DFT results

HfZrIr6Ge8 (Cm) by r2SCAN -> electronic DOS in a window of about ±0.4 eV centered on the Fermi energy 0.427 states/eV per atom, mixing enthalpy with respect to Pm ZrIr<sub>3</sub>Ge<sub>4</sub> and Pm HfIr<sub>3</sub>Ge<sub>4</sub> 0.173 meV per atom
GaAlAs2 (P3m1), neutral Ga vacancy (site 1 of 3), 48-atom cell, from the pure elements by r2SCAN+D3(BJ)-ATM (remark: doubtful: it includes the strain energy of another functional's geometry) -> ΔE<sub>f</sub> 3.79 eV
Ta2Ni3 (P4/nmm), (100) surface, 9.4 Å film by r2SCAN -> electronic DOS in a window of about ±0.2 eV centered on the Fermi energy 0.780 states/eV per atom
Sc<sub>3</sub>Ru<sub>2</sub>Pt, slab model of the (101) surface, roughly 12 Å in thickness, a {310} face of the cubic parent, outermost ruthenium substituted with iron by PBEsol -> magnetic moment 0.20 μB/atom
tetragonal Ag<sub>2</sub>Bi<sub>2</sub>O<sub>2</sub>SSe (P4mm), tin-on-bismuth substitution (site 2 of 2), on 1 of 8 sublattice sites by HSE06+D3(BJ) -> computed widest gap in the density of states around E<sub>F</sub> 0.501 eV, computed gap between the highest occupied and lowest unoccupied levels 0.000 eV
rhombohedral Ti<sub>4</sub>Ru<sub>3</sub> (R-3) by r2SCAN -> ΔE<sub>f</sub> -0.70 eV per atom
tetragonal In<sub>3</sub>GaP<sub>4</sub> (I-42m), (1 0 0) face, slab thickness = 14.4 Å by r2SCAN+D3(BJ)-ATM -> surface energy per unit area 1.20 J/m²
rhombohedral SrHfP<sub>2</sub> (R3m), (11-20) face, slab thickness = 7.6 Å by PBEsol -> surface energy per unit area 1.02 J/m²
Cl6 In1 Li2 Rb1 (R$\bar{3}$) by HSE06 -> computed minimum direct band gap 5.478 eV
TiAgZn6 (P4/mmm), Li substituting for Zn (next to 2 Ag, 2 Ti and 8 Zn), 1 in 24 by r2SCAN -> electronic DOS in a window of about ±0.4 eV centered on the Fermi energy 0.346 states/eV per atom
monoclinic FeTa<sub>2</sub>O<sub>6</sub> (iron(II) tantalate) (C2/m) by r2SCAN -> magnetic moment 0.44 μB/atom
tetragonal BaMg<sub>2</sub>Bi<sub>2</sub> (I4/mmm), (1 0 1) face, slab thickness = 4.4 Å by HISS -> electron affinity 2.99 eV
TlCu3Se2 (C2/m) by HSE06 -> cell length a 15.23 Å, lattice constant b 4.007 Å, unit-cell edge length c 8.580 Å, ρ 7.539 g/cc, ⟨d<sub>NN</sub>⟩ 2.564 Å, cell angle beta (conventional cell) 111.5 deg
orthorhombic CoPt<sub>2</sub>Ni (Pmm2) by r2SCAN+rVV10 -> electronic DOS in a window of about ±0.4 eV centered on the Fermi energy 0.922 states/eV per atom, spin polarization ratio near the Fermi energy -62.82 %, largest local magnetic moment (spin contribution) 2.185 Bohr magnetons
hexagonal TiPdIn (P-62m), (10-10) face, slab thickness = 4.4 Å by PBEsol+DMFT -> maximum long-time d-shell magnetic moment in the paramagnetic phase 0.557 Bohr magnetons, instantaneous d-shell moment (maximum over sites) 1.741 Bohr magnetons, mass enhancement factor 1.424
padmaite (PdBiSe), (0 0 1) face, slab thickness = 6.4 Å by r2SCAN+SOC (remark: doubtful: it includes the strain energy of another functional's geometry) -> surface energy per unit area 0.45 J/m²
Al2AsSb (Pmm2), Se substituting for Sb (site 1 of 2), 1 in 12 by LDA -> computed widest gap in the density of states around E<sub>F</sub> 0.665 eV, computed gap between the highest occupied and lowest unoccupied levels 0.000 eV
cubic RhPtSi (F-43m), neutral vacant silicon site, periodic cell with 48 atoms by revTPSS -> electronic DOS in a window of about ±0.4 eV centered on the Fermi energy 0.428 states/eV per atom
TaNb3Ru4 (I4/mmm) by PBEsol -> ΔE<sub>f</sub> -0.21 eV per atom
LiNbO2 (P63/mmc), Ca substituting for Nb, 1 in 8 by PBEsol (remark: doubtful: the moment doesn't fit the electron count, so bands are partly filled on this k-mesh) -> total spin moment per cell 0.875 Bohr magnetons, largest local magnetic moment (spin contribution) 0.127 Bohr magnetons
monoclinic Ta<sub>2</sub>Nb<sub>7</sub> (C2/m), (0 1 0) face, slab thickness = 7.0 Å by PBEsol+DMFT -> maximum long-time d-shell magnetic moment in the paramagnetic phase 0.168 Bohr magnetons, instantaneous d-shell moment (maximum over sites) 1.786 Bohr magnetons, mass enhancement factor 1.103
CsMnInCl6 (P312), (11-20) surface, 9.8 Å film by PBEsol -> electron affinity 4.14 eV
tetragonal Au<sub>4</sub>In<sub>2</sub>SnSb (I4/mmm), (1 0 0) face, slab thickness = 5.6 Å by r2SCAN -> WF 4.44 eV
orthorhombic Sc<sub>4</sub>BiTe<sub>2</sub>S (Pmmm) by PET-OMat-S (machine-learned potential) -> Θ<sub>D</sub> (elastic) 259.7 K
monoclinic CuRu<sub>4</sub>Ni<sub>3</sub> (P2/m) by r2SCAN -> electronic DOS in a window of about ±0.4 eV centered on the Fermi energy 1.247 states/eV per atom
monoclinic Ba<sub>2</sub>SrWO<sub>6</sub> (C2/m), (0 1 0) face, slab thickness = 6.0 Å by WC -> computed minimum direct band gap 3.096 eV
BaUSi2O8 (Cmcm), neutral Si interstitial, 24-atom cell by HSE06 -> computed gap between the highest occupied and lowest unoccupied levels 0.909 eV
orthorhombic VNb<sub>2</sub>TaO<sub>8</sub> (Imm2) by PBEsol (remark: not the ground state; doubtful; without LO-TO splitting) -> highest Γ-point phonon frequency 699 cm-1
monoclinic BeSb<sub>2</sub> (C2/c), tellurium-on-antimony substitution (site 2 of 5), on 1 of 32 sublattice sites by rev-vdW-DF2 (remark: doubtful: it includes the strain energy of another functional's geometry) -> energy of substitution 0.13 eV
tetragonal IrPt<sub>4</sub>Ni<sub>5</sub> (P4/mmm), (1 0 1) face, slab thickness = 10.6 Å by PBEsol -> surface energy per unit area 2.48 J/m²
triclinic AgC<sub>2</sub>N<sub>2</sub>H<sub>4</sub>S (P-1), phosphorus-on-nitrogen substitution (2-fold site), on 1 of 12 sublattice sites by PET-OMAD-S (machine-learned potential) -> energy of substitution 1.47 eV
rhombohedral Ti<sub>2</sub>GaC (R-3m), (11-20) face, slab thickness = 6.1 Å by r2SCAN -> electronic DOS in a window of about ±0.2 eV centered on the Fermi energy 0.740 states/eV per atom